Simulation summary

BaGe4O9 (space group P321), +0.8% biaxial strain in the (11-20) plane | HSE03 | theoretical smallest direct gap: 4.888 eV
Zn6STe5 (space group P3m1) | r2SCAN50 | theoretical smallest direct gap: 3.854 eV
HfZrTiO6 (space group P3m1) | HSEsol | theoretical smallest direct gap: 3.570 eV
rhombohedral UCdO4 (space group R-3m) | r²SCAN | theoretical smallest direct gap: 2.505 eV